Computed values

formula  method  minimum interfacial distance [Å]  interface dipole potential step ΔV [eV]
Pm-3m ZrIr3(100) on P-4m2 HgCdTe2(001) [zincblende (100)]  r2SCAN+rVV10  2.60  0.80
cubic RuAl(110)/orthorhombic V2MoO8(010)  r2SCAN+rVV10  1.77  -1.86